rev-vdW-DF2 run on *CH3C(C)CCH3 → *CH3C(C)CCH2 + *H over Ru(0001) (remark: not checked against measurements) finished: reaction energy for separately adsorbed reactants and products = -0.33 eV